CaV3O8 (space group C2/m) / spin-polarised G0W0@HSE06 / energy of the lowest unoccupied d state relative to the CBM (G0W0 on HSE06): 0.00 eV
CaVO2 (space group I41/amd), start: HSE06 / spin-polarised G0W0@HSE06 / energy of the lowest unoccupied d state relative to the CBM (G0W0 on HSE06): 0.28 eV
MgVO3 (space group Cmcm) / spin-polarised G0W0@HSE06 / energy of the lowest unoccupied d state relative to the CBM (G0W0 on HSE06): 0.00 eV
Mg2FeO4 (space group Cmmm) / spin-polarised G0W0@HSE06 / energy of the lowest unoccupied d state relative to the CBM (G0W0 on HSE06): 0.00 eV